DFT results

YPtAs [P63/mmc], geometry optimized at the r²SCAN level by r2SCAN + Boltzmann transport with a constant mean free path (remark: this method missed its lab check; the bands' parts of the mean Hall coefficient nearly cancel, so unequal scattering could change even its sign; so anisotropic that a polycrystal's value can lie far from the mean) => ordinary weak-field Hall coefficient at 295 K (negative if electron-like) (field along a) -7.82 ×10⁻¹⁰ m³/C, ordinary weak-field Hall coefficient at 295 K (negative if electron-like) (field along c) 23.7 ×10⁻¹⁰ m³/C, ordinary weak-field Hall coefficient at 295 K (negative if electron-like) (averaged over directions) 2.69 ×10⁻¹⁰ m³/C
YPd2Si2 [I4/mmm], geometry optimized at the r²SCAN level by HSE06 + Boltzmann transport with a constant mean free path (remark: the same calculation in r2SCAN missed its lab check) => ordinary weak-field Hall coefficient at 295 K (negative if electron-like) (field along a) 1.29 ×10⁻¹⁰ m³/C, ordinary weak-field Hall coefficient at 295 K (negative if electron-like) (field along c) -0.946 ×10⁻¹⁰ m³/C, ordinary weak-field Hall coefficient at 295 K (negative if electron-like) (averaged over directions) 0.545 ×10⁻¹⁰ m³/C
Na3Pt4Ge4 [I-43m], r2SCAN structure by HSE06 + Boltzmann transport with a constant relaxation time (remark: the same calculation in r2SCAN missed its lab check on Hall coefficients for a constant mean free path) => ordinary weak-field Hall coefficient at 295 K (negative if electron-like) 3.87 ×10⁻¹⁰ m³/C
LiLaGe2 [Pnma], structure optimized with r2SCAN, axes chosen so that c > a > b by r2SCAN+SOC + Boltzmann transport with a constant mean free path (remark: the same calculation in r2SCAN missed its lab check; so anisotropic that a polycrystal's value can lie far from the mean) => ordinary weak-field Hall coefficient at 295 K (negative if electron-like) (field along a) 0.944 ×10⁻¹⁰ m³/C, ordinary weak-field Hall coefficient at 295 K (negative if electron-like) (field along b) -9.49 ×10⁻¹⁰ m³/C, ordinary weak-field Hall coefficient at 295 K (negative if electron-like) (field along c) 1.49 ×10⁻¹⁰ m³/C, ordinary weak-field Hall coefficient at 295 K (negative if electron-like) (averaged over directions) -2.35 ×10⁻¹⁰ m³/C